DFT results

barium strontium copper oxide (BaSr3Cu4O6) [P1, No. 1]
functional: HSE06
formation energy referenced to the C2/m phases of Ba2Cu2O3 and Sr2Cu2O3: 4.881 meV/atom